DFT results

4H-SiC, complex of a carbon vacancy and a hydrogen interstitial defect, 4H polytype, charge 0, spin 1/2, on the quasi-cubic site of C, about Cs symmetry, nucleus: Si with 1 H at 1.75 Å and 3 C at 1.87 to 1.90 Å, with the most spin | r²SCAN on HSE06 geometries | atomic spin population (Voronoi partitioning) 0.273 electrons